r2SCAN+rVV10 gives defect chalcopyrite CdAl2Se4 a mean phonon frequency (Cd) of 100 cm-1, a mean phonon frequency (Al) of 314 cm-1 and a mean phonon frequency (Se) of 149 cm-1.
r²SCAN gives IrO(PO4) [No. 15] (remark: may be too low, without LO-TO splitting) a highest phonon frequency of 1052 cm-1.
r²SCAN predicts that Sr2ZnSi2O7 [No. 113] (absolute temperature 600 K) has a lattice thermal conductivity (a) of 1.6 W/(m K), a lattice thermal conductivity (b) of 1.6 W/(m K) and a lattice thermal conductivity (c) of 1.2 W/(m K).
r²SCAN predicts that SnIrSe [No. 14] (absolute temperature 600 K) has a frequency below which heat is carried (50%) of 52 cm-1 and a frequency below which heat is carried (90%) of 109 cm-1.
r2SCAN+rVV10 predicts that BaMg2BiSb [No. 156] (absolute temperature 300 K) has a cubic forces at classical thermal displacements percent of harmonic of 20, a four phonon percent of heat carrying phonons scattering of 12 and a tunnelling percent of conductivity of 1.
r²SCAN gives Ti3AlC4 [No. 221] (absolute temperature 300 K) a frequency below which heat is carried (50%) of 155 cm-1 and a frequency below which heat is carried (90%) of 316 cm-1.
r2SCAN+SOC predicts that holes in YMgCuP2 [No. 156] (remark: The undoped crystal's own electrons and holes change the coefficient by 10 μV/K or more up to 10¹⁹ per cm³ at 600 K and up to 10¹⁹ at 900 K, and the second set's often at heavier doping and lower temperature too. Those values hang on the gap, and on giving electrons and holes the same relaxation time. r2SCAN usually makes a gap too narrow. HSE06 gives these bands a gap of 0.77 eV) has a Seebeck coefficient at 300 K (doping 1e+18 per cm³) of 440 μV/K, a Seebeck coefficient at 300 K (doping 1e+19 per cm³) of 247 μV/K, a Seebeck coefficient at 300 K (doping 1e+20 per cm³) of 88 μV/K and a Seebeck coefficient at 300 K (doping 1e+21 per cm³) of 27 μV/K.
r2SCAN+U predicts that Ga2VMoO6 [No. 15] (absolute temperature 300 K) has a lattice thermal conductivity within one 100 nm grain (a) of 7.9 W/(m K), a lattice thermal conductivity within one 100 nm grain (b) of 6.1 W/(m K) and a lattice thermal conductivity within one 100 nm grain (c) of 7.8 W/(m K).